Calculated properties

H interstitial located at the Sigma 11 (113)[1$\bar{1}$0] symmetric tilt boundary in fluorite CoSi$_{2}$, A = 0.94 nm² per solute / RPBE (remark: not checked against measurements; the fracture surfaces are metastable) / Rice-Wang change in work of separation per solute atom, solute at its most stable site on either fracture surface (negative if embrittling): -0.75 eV
Cu substitution for Si at the (101) TB in MnP-type NiSi, A = 1.01 nm² per solute / r²SCAN (remark: not checked against measurements; the fracture surfaces are metastable) / Rice-Wang change in work of separation per solute atom, solute at its most stable site on either fracture surface (negative if embrittling): -0.31 eV / change in work of separation per unit area (solute at its most stable site on either fracture surface): -0.05 J/m^2 / surface segregation energy from a substitutional site in bulk NiSi, solute at its most stable site on either fracture surface (negative if bound): -0.42 eV